DFT results

| crystal | system | functional | remark | Cl-Hf separation at the saddle point (bond formed in the reaction) [Å] | Si-F separation at the saddle point (bond formed in the reaction) [Å] | r(Si-Cl) at the TS, bond broken [Å] | r(F-Hf) at the TS, bond broken [Å] | lower bound on the imaginary frequency of the first-order saddle point [cm^-1] |
|---|---|---|---|---|---|---|---|---|
| fluorinated m-HfO2(-111) with 18.3 F/nm² | ligand transfer F* + SiCl3(CH3) → Cl* + SiFCl2(CH3), which hands Cl to a top Hf atom (originally bonded to 5 F and 3 O), periodic surface cell, 1.31 nm² in area | r2SCAN+rVV10 | the starting site has a lower form; the surface is metastable, as it has a lower form | 2.71 | 1.81 | 2.37 | 2.11 | 58 |